DFT results

Fe3B [Pnma], +1.5% uniaxial strain along [001], other dimensions held by DFT (PBEsol) => density of states within about 0.4 eV of the Fermi energy 1.006 states/eV per atom, near-E_F spin polarization 6.87 %, largest local spin magnetic moment μ_spin 2.105 μB, strain energy per atom 2.538 meV per atom, stress along the uniaxial loading direction (positive for tension) 4.897 GPa
rhombohedral Sr3Ca5Ni2S12 (strontium calcium nickel sulfide) [R32], -2.4% (11-20) biaxial strain by PET-OMAD-S (machine-learned potential) => strain energy per atom 7.382 meV per atom, average in-plane normal stress (+ tensile, − compressive) -2.426 GPa
rhombohedral BaCdSn2O6 (barium cadmium tin oxide) [R32] by HSE06 hybrid DFT => computed E_g 2.47 eV
orthorhombic Sr2CaNP [Imma] by HSE06 hybrid DFT => conduction-band effective mass 0.26 m_0